* ZrC (space group Fm-3m), B trapped at a vacancy of Zr, B next to 4 C, host C displaced off the lattice sites: r2SCAN meta-GGA energy quantum of the softest of the three localised boron vibrations with the host held fixed 40 meV, B LVM energy (middle of 3 modes, fixed host) 51 meV, ħω_max of the three B modes (fixed host) 88 meV